Simulation summary

tetragonal La₄BiSbO₄ [P4/mmm] (superlattice period 1 + 1) was studied in PBEsol (remark: doubtful), where its electronic density of states near the Fermi level (within about 0.4 eV) equals 0.176 states/eV per atom. A 2D sheet of InGaSe₂ (two monolayers stacked with a 180° twist, selenium above selenium) was studied in PBE+D3(BJ) (remark: doubtful), where its ionization potential equals 5.5 eV. A 2D sheet of InGaO₂ (2L, θ = 180°, O-over-hollow registry) was studied in HSE03 (remark: doubtful), where its ionization potential equals 7.9 eV. orthorhombic Hf₄CN [Cmmm] (superlattice period 1 + 1) was studied in MACE-MPA-0 (machine-learned potential), where its ΔE_f equals -1.0 eV/atom. Within rSCAN, face-centered cubic Pt is found to have a computed energy gap of 0.0 eV. Experiment gives it a band gap of 0 eV (a metal, no gap). Within MACE-MPA-0+D3(BJ) (machine-learned potential), monoclinic HfCl₄ [P2/c] is found to have a ΔE_f of -2.1 eV/atom. In the lab, it shows a formation enthalpy of -237 kcal/mol (298 K). A 2D sheet of InTe (bilayer, 0° twist, Te at the hollow site) was studied in LDA (VWN) (remark: doubtful: it includes the strain energy of another functional's geometry), where its interlayer binding energy E_b of the two sheets equals 0.179 J/m^2. Within r2SCAN+rVV10, a 2D sheet of PtSSe (parallel-stacked bilayer, Se on top of S) is found to have a computed energy gap of 1.1 eV.